crystal & space group & method & result \\
\hline
CuAu2Zn6 & Immm & r2SCAN meta-GGA & interband imaginary permittivity ε″ at 3 eV 8.6; interband imaginary permittivity ε″ at 5 eV 4.1 \\
BaAg$_6$In$_6$ & Immm & r2SCAN meta-GGA & hyperbolic bandwidth 0.00 eV; interband ε$_2$ averaged over 800–2500 nm 58 \\
Co4Ga & I4/m & r2SCAN meta-GGA & intensity reflection coefficient at 450 nm 56 %; intensity reflection coefficient at 550 nm 60 %; intensity reflection coefficient at 633 nm 64 %; intensity reflection coefficient at 650 nm 65 % \\
Rb$_2$TlCd$_2$Br$_7$ & I4/mmm & r2SCAN+rVV10 & formation energy relative to the convex hull 52 meV/atom; cohesive energy (E$_{coh}$) 2.75 eV per atom; D$_{calc}$ 4.75 g/cm³; formation energy per atom including spin-orbit coupling -1.306 eV per atom \\
Ni$_2$SbSe$_3$ & R$\bar{3}$m & r2SCAN+rVV10 & absorption cross section per unit volume of a small sphere in water from 400 to 700 nm 19 μm²/μm³; absorption cross section per unit volume of a small sphere in water from 700 to 1350 nm 5.0 μm²/μm³ \\
Zr$_9$Nb$_4$O$_3$ & P6$_3$/mmc & r2SCAN meta-GGA & distance between the nearest zirconium and oxygen atoms 2.26 Å; Nb–Nb nearest-neighbor distance 2.73 Å \\
Ba$_5$InBr$_5$ & C2/m & r2SCAN+rVV10 & N(E$_F$) 0.21 per eV per atom \\
CdInAlCl$_6$ & P312 & HSE06 hybrid DFT & calculated lowest direct bandgap 4.24 eV; calculated band-gap energy (incl. SOC) 4.05 eV \\
Y$_2$PtAl$_6$Si$_4$ & R$\bar{3}$m & r2SCAN meta-GGA & distance between the nearest aluminum and silicon atoms 2.49 Å; distance between the nearest platinum and aluminum atoms 2.52 Å; distance between the nearest yttrium and silicon atoms 2.94 Å \\
TaCo$_2$Ni & R$\bar{3}$m & r2SCAN meta-GGA & magnetization 0.24 T; spin polarization at the Fermi level -68 % \\
Li4CuH5 & R-3m & r2SCAN meta-GGA & electron effective mass m$_n$* (density of states) 0.79 m0; effective density of states for electrons at T = 300 K 1.7e+19 cm⁻³; energy separation between the two lowest conduction bands 1.38 eV; hole mass 0.79 m0; hole density-of-states effective mass 4.4 m0; valence band effective density of states N$_v$ at 300 K 2.3e+20 cm⁻³ \\
La₂MnAlS₆ & P2₁/c, no. 14 & HSE06 hybrid DFT & calculated lowest direct bandgap 1.25 eV \\